DFT results

## (110) CrGeO4 surface (space group I41md), t_film = 4.4 Å
DFT-r2SCAN results
γ_surf: 1.27 J/m2

## (010) Sn2InAu4 surface (space group Pbam), t_film = 5.2 Å
DFT-PBEsol results
γ_surf: 0.68 J/m2

## (10-11) NiIr4 surface (space group R-3m), t_film = 9.3 Å
DFT-PBEsol results
γ_surf: 3.16 J/m2

## (010) Cu4Ag5 surface (space group Fmmm), t_film = 8.1 Å
optB88-vdW results
remark: doubtful: it includes the strain energy of another functional's geometry
γ_surf: 1.39 J/m2

## (11-20) NiIrSi4 surface (space group R-3m), t_film = 5.9 Å
SevenNet-l3i5 (machine-learned potential) results
γ_surf: 1.24 J/m2

## (110) W5Ta3 surface (space group P4/mmm), t_film = 9.0 Å
PET-MAD-S 1.6 (machine-learned potential) results
γ_surf: 3.18 J/m2

## AuAg8 (space group I4/mmm), (100) surface, 8.6 Å film
DFT-PBEsol results
γ_surf: 1.19 J/m2

## (100) Pd3Pt4 surface (space group Immm), t_film = 4.1 Å
DFT-HSE06 results
remark: doubtful: it includes the strain energy of another functional's geometry
γ_surf: 1.94 J/m2

## Pd4AgO8 (space group C2/m), (110) surface, 10.4 Å film
DFT-r2SCAN results
γ_surf: 1.05 J/m2

## (110) ordered BeSe0.5Te0.5 surface (space group I-42d), t_film = 9.5 Å
DFT-PBEsol results
γ_surf: 0.55 J/m2

## (110) Co5Zr4Sc surface (space group P4/mmm), t_film = 8.9 Å
MACE-MPA-0 (machine-learned potential) results
γ_surf: 1.50 J/m2

## (11-20) ordered Zr0.5Ti0.5C surface (space group R-3m), t_film = 9.5 Å
DFT-r2SCAN results
γ_surf: 3.42 J/m2

## (110) Nb5Ta4Hf surface (space group P4/mmm), t_film = 9.3 Å
DFT-HSE06 results
remark: doubtful: it includes the strain energy of another functional's geometry
γ_surf: 2.26 J/m2

## (110) Al8Ag surface (space group I4/mmm), t_film = 12.1 Å
PET-OMAD-S (machine-learned potential) results
γ_surf: 1.03 J/m2

## Mn2FeSn (space group F-43m), (110) surface, 4.2 Å film
r2SCAN+rVV10 results
γ_surf: 1.22 J/m2

## ZrTa2NbN4 (space group P4mm), (110) surface, 11.0 Å film
TM results
remark: doubtful: it includes the strain energy of another functional's geometry
γ_surf: 1.53 J/m2

## (101) Ga3NbZr4 surface (space group I4/mcm), t_film = 11.7 Å
r2SCAN+SOC results
remark: doubtful: it includes the strain energy of another functional's geometry
γ_surf: 1.90 J/m2

## (100) RuSmGe surface (space group P4/nmm), t_film = 6.4 Å
PET-OMat-S (machine-learned potential) results
γ_surf: 1.31 J/m2

## (010) CuV5 surface (space group Cmmm), t_film = 18.0 Å
DFT-r2SCAN results
γ_surf: 3.13 J/m2

## CrB-type YGe (space group Cmcm), (100) surface, 10.6 Å film
DFT-PBEsol results
γ_surf: 1.68 J/m2

## (010) Mo2V surface (space group P21/m), t_film = 10.9 Å
DFT-r2SCAN results
γ_surf: 3.03 J/m2

## (100) GaPt2Sc2 surface (space group Immm), t_film = 8.5 Å
mBEEF results
remark: doubtful: it includes the strain energy of another functional's geometry
γ_surf: 1.62 J/m2

## (110) AuPd2Fe surface (space group P4/mmm), t_film = 7.8 Å
BLYP results
remark: doubtful: it includes the strain energy of another functional's geometry
γ_surf: 0.96 J/m2

## (11-20) Al3AgNiPt surface (space group P3m1), t_film = 5.8 Å
DFT-HSE06 results
remark: doubtful: it includes the strain energy of another functional's geometry
γ_surf: 1.37 J/m2

## VMn2Co (space group Fm-3m), (110) surface, 4.0 Å film
MS-PBEl results
remark: doubtful: it includes the strain energy of another functional's geometry
γ_surf: 2.26 J/m2

## (11-20) FeRuSrO6 surface (space group P312), t_film = 5.0 Å
DFT-HSE06 results
γ_surf: 0.29 J/m2

## Mg6InGa5 (space group C2/m), (010) surface, 19.3 Å film
HSEsol results
remark: doubtful: it includes the strain energy of another functional's geometry
γ_surf: 0.82 J/m2

## NbNi2Sn (space group Fm-3m), (110) surface, 8.7 Å film
GAM results
remark: doubtful: it includes the strain energy of another functional's geometry
γ_surf: 1.78 J/m2

## (100) Co2RhFe surface (space group I-4m2), t_film = 7.2 Å
r2SCAN+rVV10 results
remark: doubtful: it includes the strain energy of another functional's geometry
γ_surf: 2.66 J/m2

## (100) SnAu surface (space group Pnma), t_film = 8.7 Å
DFT (LDA) results
remark: doubtful: it includes the strain energy of another functional's geometry
γ_surf: 0.83 J/m2

## (100) K2S3 surface (space group Cmc21), t_film = 7.2 Å
PET-OMAD-S (machine-learned potential) results
γ_surf: 0.25 J/m2

## (100) Al2Ag2La surface (space group P4/nmm), t_film = 6.6 Å
DFT-PBEsol results
γ_surf: 1.27 J/m2